Simulation summary

In-Ga-Zn oxide (amorphous, 1:1:4 metal atomic ratio), O atom (bonded to 1 Ga and 3 Zn at 1.87 to 2.16 Å), defect-free, quenched sample 3 by r2SCAN (remark: such values missed their lab check; a learned potential made the glass; the sign means little, as η is near 1) → C_Q(¹⁷O) 2.46 MHz, EFG tensor asymmetry 1
gas-phase ion-pair formation e⁻ + HfCpH2 → HfH2⁺ + Cp⁻ + e⁻ by CCSD(T)//ωB97X-D3(BJ) (remark: not checked against measurements) → thermochemical onset at 0 K 10.06 eV
zircon-type HfSiO4, substitutional Sn on the Si site (Sn(Si)), with the pure elements as reservoirs by rev-vdW-DF2 with HSE06 band edges (remark: not converged with the cell's size; not checked against measurements) → formation energy (EF = Eg/2) 6.31 eV, energetically most favorable charge state, Fermi level halfway between VBM and CBM 0.00 e
Hf0.5Zr0.5O2:Ti (Pca2₁, Ti on 12.5% of cation sites), stress-free, one quasi-random Hf14Zr14Ti4O64 cell by r2SCAN → mean strain-clamped static permittivity, electronic plus ionic 29.3, static dielectric constant for E ∥ a (long axis), clamped cell 23.5, static dielectric constant along b at fixed strain 32.0, static dielectric tensor component ε33 at fixed strain, with 3 along the polar axis c 32.5